- silicon (111) surface with one CH3 bonded to every outermost atom, surface Si atom (bonded to C and 2 Si, and to O of the adsorbate; 1.6 Å below the adsorbate-free surface's top heavy atom) beside reacted RuO4 (split into HORu (with H from the slab, on C) and 3 × O (on Si)), coverage 0.87 per nm²: PBEsol ΔSCF on r²SCAN+rVV10 geometries (remark: its lab check passed, but had no case like this; other products may be lower) Si 2p3/2 core-level binding energy (CLBE, from the surface's pre-adsorption vacuum level, aligned to one measured peak) 104.17 eV, ΔEB(Si 2p3/2) relative to the substrate line 0.97 eV
- Si0.5Ge0.5(100)(2×1) surface with one chlorine atom bonded to each end of every dimer, surface Si atom (bonded to Si and 2 Ge, and to C of the adsorbate; 2.0 Å below the adsorbate-free surface's top heavy atom) beside reacted AlMe3 (split into C2H6AlCl (with Cl from the slab, on Cl) and CH3 (on Si)), coverage 0.82 per nm²: r²SCAN ΔSCF on r²SCAN+rVV10 geometries (remark: its lab check passed, but had no case like this; one random arrangement of the alloy; other products may be lower) Si 2p3/2 core-level binding energy (CLBE, from the surface's pre-adsorption vacuum level, aligned to one measured peak) 105.40 eV, ΔEB(Si 2p3/2) relative to the substrate line 0.09 eV, initial-state part of BE(Si 2p3/2) − BE(substrate Si 2p3/2) -0.12 eV, core-hole screening contribution to the Si 2p3/2 BE shift relative to the substrate signal 0.21 eV